Computed values

According to PET-OMat-S (machine-learned potential), Ti2CSn MAX phase has a formation energy of -0.76 eV atom⁻¹.
According to DFT-LDA, TaNi6GeSi [P-6] (lattice fixed to that of Pt6TaGeSi) has a theoretical band gap of 0.00 eV.
At the DFT (PBEsol) level, Mg2AgCd [Fm-3m] shows an elastic stiffness constant C44 of 51.30 GPa and a ν_VRH of 0.334.
At the r2SCAN meta-GGA level, PbSrPBr [Pmm2] shows a hole effective mass (harmonic mean over directions) of 1.100 m_e.